DFT results

crystal; space group; system; method; average volume per atom [Å³ per atom]
Ni2PtFe; P-6m2, hexagonal; +2.4% uniaxial strain along [1-100]; EAM (force field); 11.9